{"compound": "(101) surface of α-cristobalite SiO2 with 4.9 Q³ silanols/nm²", "system": "band of the torsion of OH bonded to Si (the 3rd highest in wavenumber of 3 such; one mode per cell) at the reacting site after the step O-Mo(NMe2)3* → O-MoH(NMe2)2* + MeN=CH2 (earlier: Mo(NMe2)4 binds at O-H and loses NMe2 as HNMe2), in-plane cell area of 1.6 nm²", "method": "r2SCAN+rVV10", "remark": "not checked against measurements; the product may have lower forms", "infrared intensity (per cell, field normal to the surface) [km/mol]": 0.3}